Calculated properties

* lead zirconium titanium oxide (Pb₂ZrTiO₆) (space group R3m, no. 160), Mn dopant on a Zr site (Mn_{Zr}): r2SCAN meta-GGA local moment on the Mn atom (charge 0, in its PAW sphere) 2.79 μB, local moment on the Mn atom (charge -1, in its PAW sphere) 3.66 μB, local moment on the Mn atom (charge -2, in its PAW sphere) 4.41 μB